DFT results

## rutile SnO₂, diffusion of interstitial hydrogen, +1 charge state
HSE06 results
migration barrier Em in the [0 0 1] direction: 0.79 eV

## Nb3B4 (space group Immm), dilute Al solute
r2SCAN results
remark: it replaces Nb
ΔH_sol at saturation: 0.95 eV
ΔV on adding the solute: -2.8 Å³ per solute atom

## rock salt PbTe (space group No. 225), tellurium-on-lead antisite
r2SCAN+rVV10 with HSE06 band edges results
remark: further charges may be stable
unpaired electron count at charge +2: 0.00
unpaired electron count at charge +1: 1
unpaired electron count at charge -2: 0.00

## SrTeSe2 (space group Pm), Cl on Se's site, site 2c at 0.51 0.25 0.14
HSE06 results
transition level ε(0/1+) measured from the VBM: 0.94 eV
transition level ε(0/1+) measured down from the CBM: 0.00 eV